Task: estimate the r2SCAN+rVV10 result for an atomically thin sheet of stannous bromide (SnBr₂) [P3̄m1] (thickness of 2 layers).
Answer: average nearest-neighbor distance 2.997 angstrom, out-of-plane distance between the outermost atoms 9.775 angstrom and mean interlayer distance 6.405 angstrom

Task: estimate the DFT (r2SCAN) result for a (100)-oriented surface of Bi2 In3 Sr2 [C2/m] (5.6 Å thick).
Answer: average nearest-neighbor distance 3.104 angstrom, vertical distance between the film's topmost and bottommost nuclei 4.085 angstrom and minimum distance between any two atoms 2.870 angstrom

Task: estimate the DFT (r2SCAN) result for the (110) surface of MgWRh2 [P4/mmm] (6.1 Å film).
Answer: average nearest-neighbor distance 2.637 angstrom, vertical distance between the film's topmost and bottommost nuclei 4.635 angstrom and minimum distance between any two atoms 2.572 angstrom

Task: estimate the DFT (r2SCAN) result for a (010)-oriented surface of C2 V3 [Cmcm] (18.6 Å thick).
Answer: average nearest-neighbor distance 1.985 angstrom, vertical distance between the film's topmost and bottommost nuclei 17.70 angstrom and minimum distance between any two atoms 1.916 angstrom

Task: estimate the DFT (PBEsol) result for a (100) film of FeNi4 (about 7 Å thick ({211} on the underlying cubic axes), with Pt for the outermost Ni).
Answer: average nearest-neighbor distance 2.421 angstrom, out-of-plane distance between the outermost atoms 6.609 angstrom and substituent–host NN distance in the slab 2.498 angstrom

Task: estimate the DFT (PBEsol) result for a slab cut parallel to the (110) plane of Au4 Ca1 Sc1 (thickness ~10 Å, Cu replacing the outermost Au atoms).
Answer: average nearest-neighbor distance 2.651 angstrom, out-of-plane distance between the outermost atoms 8.340 angstrom and substituent–host NN distance in the slab 2.577 angstrom

Q: What does DFT (PBEsol) give for a (001) film of MoNi2 (about 11 Å thick, with Si for the outermost Ni)?
A: The average nearest-neighbor distance is 2.548 angstrom, the out-of-plane distance between the outermost atoms is 9.430 angstrom and the substituent–host NN distance in the slab is 2.762 angstrom.

Q: What does DFT (PBEsol) give for the (001) surface of NbIr [P21/m] (9.8 Å film)?
A: The average nearest-neighbor distance is 2.685 angstrom, the vertical distance between the film's topmost and bottommost nuclei is 7.637 angstrom and the minimum distance between any two atoms is 2.671 angstrom.

Task: estimate the DFT (r2SCAN) result for a (101̄0)-oriented surface of In3 Pt2 [P3̄m1] (11.8 Å thick).
Answer: average nearest-neighbor distance 2.696 angstrom, vertical distance between the film's topmost and bottommost nuclei 10.66 angstrom and minimum distance between any two atoms 2.623 angstrom

Task: estimate the DFT (r2SCAN) result for a (110)-oriented surface of Ba3 Ge4 In2 [C2/m] (8.4 Å thick).
Answer: average nearest-neighbor distance 2.881 angstrom, vertical distance between the film's topmost and bottommost nuclei 7.486 angstrom and minimum distance between any two atoms 2.470 angstrom

Q: What does DFT (PBEsol) give for a (010)-oriented surface of Al5 Co6 Nb1 [Cmmm] (18.3 Å thick)?
A: The average nearest-neighbor distance is 2.441 angstrom, the vertical distance between the film's topmost and bottommost nuclei is 16.47 angstrom and the minimum distance between any two atoms is 2.380 angstrom.

Q: What does DFT (r2SCAN) give for a (100)-oriented surface of In1 Rh3 [Pmmn] (4.5 Å thick)?
A: The average nearest-neighbor distance is 2.651 angstrom, the vertical distance between the film's topmost and bottommost nuclei is 2.914 angstrom and the minimum distance between any two atoms is 2.590 angstrom.

Task: estimate the DFT (r2SCAN) result for a (101̄0)-oriented surface of In3 La3 Rh1 Sn2 [P6̄2m] (13.3 Å thick).
Answer: average nearest-neighbor distance 2.951 angstrom, vertical distance between the film's topmost and bottommost nuclei 11.59 angstrom and minimum distance between any two atoms 2.813 angstrom

Q: What does DFT (r2SCAN) give for a (0001)-oriented surface of Co3 Ti1 [R3̄m] (12.3 Å thick) (remark: doubtful)?
A: The average nearest-neighbor distance is 2.469 angstrom, the vertical distance between the film's topmost and bottommost nuclei is 10.60 angstrom and the minimum distance between any two atoms is 2.415 angstrom.

Task: estimate the DFT (r2SCAN) result for a (101̄0)-oriented surface of Al1 Ga2 Pt2 [P3̄m1] (11.0 Å thick).
Answer: average nearest-neighbor distance 2.493 angstrom, vertical distance between the film's topmost and bottommost nuclei 9.815 angstrom and minimum distance between any two atoms 2.448 angstrom

Task: estimate the DFT (r2SCAN) result for a (010)-oriented surface of Ca2 Cl3 O2 [C2/m] (4.0 Å thick).
Answer: average nearest-neighbor distance 2.181 angstrom, vertical distance between the film's topmost and bottommost nuclei 4.548 angstrom and minimum distance between any two atoms 1.352 angstrom

Task: estimate the DFT (PBEsol) result for a (010)-oriented surface of Ag1 Ca6 Ga5 [Cmmm] (23.0 Å thick).
Answer: average nearest-neighbor distance 3.085 angstrom, vertical distance between the film's topmost and bottommost nuclei 20.86 angstrom and minimum distance between any two atoms 3.053 angstrom

Task: estimate the hybrid DFT (HSE06) result for the (010) surface of Fr2Tl3I5 [C2/m] (10.1 Å film).
Answer: average nearest-neighbor distance 3.430 angstrom, vertical distance between the film's topmost and bottommost nuclei 8.316 angstrom and minimum distance between any two atoms 3.267 angstrom

Task: estimate the DFT (r2SCAN) result for the (001) surface of LaSn [Cmcm] (6.6 Å film).
Answer: average nearest-neighbor distance 3.131 angstrom, vertical distance between the film's topmost and bottommost nuclei 4.600 angstrom and minimum distance between any two atoms 2.930 angstrom

Q: What does DFT (r2SCAN) give for a (110)-oriented surface of S5 Sc6 [C2/m] (5.2 Å thick)?
A: The average nearest-neighbor distance is 2.488 angstrom, the vertical distance between the film's topmost and bottommost nuclei is 3.908 angstrom and the minimum distance between any two atoms is 2.424 angstrom.

Task: estimate the DFT (r2SCAN) result for the (11-20) surface of SrNiAl2 [R-3m] (12.5 Å film).
Answer: average nearest-neighbor distance 2.633 angstrom, vertical distance between the film's topmost and bottommost nuclei 11.18 angstrom and minimum distance between any two atoms 2.331 angstrom

Q: What does DFT (r2SCAN) give for a (112̄0)-oriented surface of C1 Mo2 N2 Ta1 [P6̄m2] (7.2 Å thick)?
A: The average nearest-neighbor distance is 2.111 angstrom, the vertical distance between the film's topmost and bottommost nuclei is 5.703 angstrom and the minimum distance between any two atoms is 2.032 angstrom.

Task: estimate the DFT (PBEsol) result for a slab cut parallel to the (010) plane of Ag1 In5 (thickness ~13 Å, Cd replacing the outermost In atoms).
Answer: average nearest-neighbor distance 3.065 angstrom, out-of-plane distance between the outermost atoms 10.98 angstrom and substituent–host NN distance in the slab 3.013 angstrom

Q: What does DFT (r2SCAN) give for a (100)-oriented surface of Au1 Ba2 Se1 [Cmcm] (11.3 Å thick)?
A: The average nearest-neighbor distance is 3.172 angstrom, the vertical distance between the film's topmost and bottommost nuclei is 9.020 angstrom and the minimum distance between any two atoms is 3.093 angstrom.

Q: What does DFT (PBEsol) give for a (11-20) film of CoNiCu3 (about 7 Å thick, with Ir for the outermost Co)?
A: The average nearest-neighbor distance is 2.412 angstrom, the out-of-plane distance between the outermost atoms is 6.256 angstrom and the substituent–host NN distance in the slab is 2.388 angstrom.

Task: estimate the hybrid DFT (HSE06) result for a (100)-oriented surface of As1 Cu1 Ga2 Se2 [Cmc2₁] (11.9 Å thick).
Answer: average nearest-neighbor distance 2.396 angstrom, vertical distance between the film's topmost and bottommost nuclei 10.41 angstrom and minimum distance between any two atoms 2.371 angstrom

Task: estimate the DFT (PBEsol) result for a slab cut parallel to the (001) plane of Ag6 Au5 Ga1 (~12 Å slab cut parallel to {110} of the tetragonal parent structure, with In occupying the outermost Ag sites).
Answer: average nearest-neighbor distance 2.820 angstrom, out-of-plane distance between the outermost atoms 10.66 angstrom and substituent–host NN distance in the slab 2.890 angstrom

Q: What does DFT (r2SCAN) give for a (110)-oriented surface of Cu2 Fe1 Ni1 [P4mm] (5.3 Å thick)?
A: The average nearest-neighbor distance is 2.454 angstrom, the vertical distance between the film's topmost and bottommost nuclei is 3.550 angstrom and the minimum distance between any two atoms is 2.409 angstrom.

Q: What does DFT (r2SCAN) give for a (112̄0)-oriented surface of Al1 Ga4 N2 P3 [R3m] (7.2 Å thick)?
A: The average nearest-neighbor distance is 2.055 angstrom, the vertical distance between the film's topmost and bottommost nuclei is 6.356 angstrom and the minimum distance between any two atoms is 1.802 angstrom.

Q: What does DFT (PBEsol) give for a (100)-oriented surface of Ir1 Sn4 [P4/nbm] (6.3 Å thick)?
A: The average nearest-neighbor distance is 2.735 angstrom, the vertical distance between the film's topmost and bottommost nuclei is 4.317 angstrom and the minimum distance between any two atoms is 2.662 angstrom.

Q: What does DFT (r2SCAN) give for a (112̄0)-oriented surface of As4 Ga4 In1 N1 [R3m] (7.8 Å thick)?
A: The average nearest-neighbor distance is 2.289 angstrom, the vertical distance between the film's topmost and bottommost nuclei is 6.635 angstrom and the minimum distance between any two atoms is 1.851 angstrom.

Q: What does DFT (r2SCAN) give for a (110)-oriented surface of Ag1 In1 Ir1 Mg1 [F4̄3m] (9.1 Å thick)?
A: The average nearest-neighbor distance is 2.736 angstrom, the vertical distance between the film's topmost and bottommost nuclei is 7.351 angstrom and the minimum distance between any two atoms is 2.646 angstrom.